DFT results

formula; case; method; result
gaseous P(tBu)Cl2⁻; doublet, anion of: (tert-butyl)dichlorophosphine; ωB97X-D3(BJ); energy of zero-point vibrations 3.386 eV
gaseous SiCl3(NEtMe)⁻; doublet, anion of: trichloro(ethylmethylamino)silane; ωB97X-D3(BJ); energy of zero-point vibrations 3.145 eV
gaseous YMe3⁺; doublet, cation of: trimethylyttrium; ωB97X-D3(BJ); energy of zero-point vibrations 2.695 eV
gaseous AlCl2(NC4H8)⁺; doublet, cation of: dichloro(pyrrolidino)aluminium; ωB97X-D3(BJ); energy of zero-point vibrations 3.325 eV
gaseous TiCp2Me⁺; singlet, cation of: bis(cyclopentadienyl)(methyl)titanium; ωB97X-D3(BJ); energy of zero-point vibrations 5.661 eV
gaseous Ru(CO)3(PH3)⁻; doublet, anion of: tricarbonyl(phosphine)ruthenium; ωB97X-D3(BJ); energy of zero-point vibrations 1.391 eV
gaseous Hacac⁺; doublet, cation of: acetylacetone (enol); ωB97X-D3(BJ); energy of zero-point vibrations 3.282 eV
gaseous GaBr⁺; doublet, cation of: gallium monobromide; ωB97X-D3(BJ); "energy of zero-point vibrations 0.019 eV; harmonic vibrational wavenumber 301 cm^-1"
gaseous In(Me-amd); name: (N,N'-dimethylacetamidinato)indium; ωB97X-D3(BJ); energy of zero-point vibrations 3.560 eV
gaseous Li(MeCp)⁺; doublet, cation of: (methylcyclopentadienyl)lithium; ωB97X-D3(BJ); energy of zero-point vibrations 3.012 eV
gaseous GaBr3⁻; doublet, anion of: gallium tribromide; ωB97X-D3(BJ); energy of zero-point vibrations 0.060 eV
gaseous Mo(O)Et; name: ethyloxomolybdenum; ωB97X-D3(BJ); energy of zero-point vibrations 1.802 eV
gaseous SnH3(OSiMe3)⁻; doublet, anion of: trihydrido(trimethylsiloxo)tin; ωB97X-D3(BJ); energy of zero-point vibrations 3.603 eV
gaseous Zr(NEtMe)2⁺; doublet, rearranged, cation of: bis(ethylmethylamido)zirconium; ωB97X-D3(BJ); energy of zero-point vibrations 6.033 eV
gaseous IrOCl3; name: trichlorooxoiridium; ωB97X-D3(BJ); "energy of zero-point vibrations 0.191 eV; ω_min (harmonic) 78 cm^-1; max. harmonic vib. freq. 1045 cm^-1"
gaseous PbF2⁺; doublet, cation of: lead difluoride; ωB97X-D3(BJ); energy of zero-point vibrations 0.068 eV